Simulation summary

## Mo1 Pt4 [#87]
WC results
D(E) averaged from about 0.2 eV below to about 0.2 eV above EF: 0.927 states/eV per atom